DFT results

When a vacancy of C next to a vacancy of C in 4H-SiC (space group P63mc) (4H polytype, charge +1, spin 1/2, on the hexagonal site of C and the quasi-cubic site of C, about Cs symmetry, nucleus: Si with 4 C at 1.88 to 1.90 Å, 3.05 Å from the atom with the most spin, mean of 2 alike) is calculated with DD-PBE0 on HSE06 geometries, the net spin on the atom (in its Voronoi cell) is 0.015 electrons.

When the Hf_In-V_Zn associate in IGZO (InGaZnO4) (space group P2/m, no. 10) (Ga and Zn ordered in rows, charge 0, spin 1/2, on the In site with 6 O at a mean 2.19 Å, about C1 symmetry, nucleus: Hf with 7 O at 2.00 to 2.44 Å, part of the defect, 4.31 Å from the atom with the most spin) is calculated with HSE06 (remark: this charge is never the stable one), the net spin on the atom (in its Voronoi cell) is 0.000 electrons.

When interstitial C in beta-Si3N4 (space group P63/m) (charge +3, spin 1/2, about Cs symmetry, nucleus: Si with 4 N at 1.72 to 1.75 Å, 4.32 Å from the atom with the most spin) is calculated with DD-PBE0 on HSE06 geometries, the net spin on the atom (in its Voronoi cell) is 0.006 electrons.

When the O_N-V_N associate in sinoite (disilicon dinitride oxide) (charge -1, spin 1/2, about C1 symmetry, nucleus: Si with 1 O at 1.70 Å, 1 N at 1.88 Å and 2 Si at 2.25 to 2.36 Å, with the most spin) is calculated with HSE06, the net spin on the atom (in its Voronoi cell) is 0.336 electrons, the net s spin on the atom (in its PAW sphere) is 0.049 electrons, the net p spin on the atom (in its PAW sphere) is 0.067 electrons and the net d spin on the atom (in its PAW sphere) is 0.024 electrons.